Simulation summary

ZnO (zinc oxide), Zn-site Tc, charge +3, spin 1, about C3v symmetry, nucleus: Zn with 4 O at 1.90 to 2.24 Å, 3.11 Å from the atom with the most spin, mean of 3 alike by hybrid DFT (HSE06) (remark: the isotropic part lacks core polarization) => isotropic hyperfine coupling constant of ⁶⁷Zn 6.79 MHz, ⁶⁷Zn anisotropic hyperfine constant b (A∥ = a + 2b) 0.37 MHz
Si, nearest-neighbor Niᵢ–Zn_Si pair, charge 0, spin 1, about C3v symmetry, nucleus: Zn with 4 Si at 2.26 to 2.52 Å and 1 Ni at 2.30 Å, part of the defect, 2.3 Å from the atom with the most spin by hybrid DFT (HSE06) (remark: the ground state is unsure; the isotropic part lacks core polarization) => isotropic hyperfine coupling constant of ⁶⁷Zn -4.41 MHz, ⁶⁷Zn anisotropic hyperfine constant b (A∥ = a + 2b) -3.43 MHz
alpha-Al₂O₃ (R3̄c), nearest-neighbor Zn_Al–Mg_Al pair, charge 0, spin 1, about C1 symmetry, nucleus: Zn with 6 O at 1.92 to 2.24 Å, part of the defect, 2.24 Å from the atom with the most spin by PBEsol on HSE06 geometries (remark: the isotropic part lacks core polarization) => isotropic hyperfine coupling constant of ⁶⁷Zn -25.1 MHz, ⁶⁷Zn anisotropic hyperfine constant b (A∥ = a + 2b) -3.09 MHz
c-In₂O₃, nearest-neighbor Fᵢ–Zn_In pair, charge -1, spin 1/2, on the In site with 6 O at a mean 2.18 Å, about C1 symmetry, nucleus: Zn with 6 O at 2.01 to 2.28 Å, part of the defect, 2.01 Å from the atom with the most spin by hybrid DFT (HSE06) (remark: the isotropic part lacks core polarization) => isotropic hyperfine coupling constant of ⁶⁷Zn -17.6 MHz, ⁶⁷Zn anisotropic hyperfine constant b (A∥ = a + 2b) 0.95 MHz
InGaZnO₄ (P2/m), nearest-neighbor Li_Zn–Al_Zn pair, Ga and Zn ordered in rows, charge +1, spin 1/2, about C1 symmetry, nucleus: Zn with 4 O at 1.96 to 2.04 Å, 2.04 Å from the atom with the most spin by DD-PBE0 on HSE06 geometries (remark: the isotropic part lacks core polarization) => isotropic hyperfine coupling constant of ⁶⁷Zn -13.3 MHz, ⁶⁷Zn anisotropic hyperfine constant b (A∥ = a + 2b) -0.71 MHz
monoclinic Ga₂O₃, nearest-neighbor Zn_Ga–Fe_Ga pair, charge -1, spin 5/2, on the Ga site with 4 O at a mean 1.84 Å and the Ga site with 6 O at a mean 2.00 Å, about C1 symmetry, nucleus: Zn with 4 O at 1.92 to 1.96 Å, part of the defect, 3.27 Å from the atom with the most spin by PBEsol on HSE06 geometries (remark: the isotropic part lacks core polarization) => isotropic hyperfine coupling constant of ⁶⁷Zn 1.81 MHz, ⁶⁷Zn anisotropic hyperfine constant b (A∥ = a + 2b) 0.42 MHz